First-principles data

TaVMoC₂ (space group No. 160), neutral Mo antisite on the vanadium site, 35-atom cell; r2SCAN meta-GGA; mean outward shift of the defect site's first shell of neighbours: 0.043 Å; largest shift of a host atom: 0.047 Å
HfZrNi4 (space group F-43m), neutral Ni vacancy, 24-atom cell; r2SCAN meta-GGA; mean outward shift of the defect site's first shell of neighbours: -0.042 Å; largest shift of a host atom: 0.202 Å
RuAl₅ (space group No. 140), neutral Al vacancy (2-fold site), 24-atom cell; r2SCAN meta-GGA; mean outward shift of the defect site's first shell of neighbours: 0.057 Å; largest shift of a host atom: 0.088 Å
Sr₂AgCu₃Sb₄ (space group No. 115), neutral Sr vacancy, 40-atom cell; r2SCAN meta-GGA; mean outward shift of the defect site's first shell of neighbours: -0.018 Å; largest shift of a host atom: 0.050 Å
MgHfRhGa (space group No. 216), neutral Hf vacancy, 32-atom cell; r2SCAN meta-GGA; mean outward shift of the defect site's first shell of neighbours: -0.471 Å; largest shift of a host atom: 0.903 Å
Mn₆FeGaN₂ (space group No. 225), neutral Ga antisite on the Mn site, 40-atom cell; r2SCAN meta-GGA; mean outward shift of the defect site's first shell of neighbours: 0.077 Å; largest shift of a host atom: 0.077 Å
Zr2V3Pt (space group P63/mmc), neutral V-on-Zr antisite, 36-atom cell; r2SCAN meta-GGA; mean outward shift of the defect site's first shell of neighbours: -0.038 Å; largest shift of a host atom: 0.057 Å
Pt₄Pd₅In₄ (space group No. 2), neutral Pd antisite on the Pt site (site 1 of 2), 26-atom cell; r2SCAN meta-GGA; mean outward shift of the defect site's first shell of neighbours: 0.001 Å; largest shift of a host atom: 0.022 Å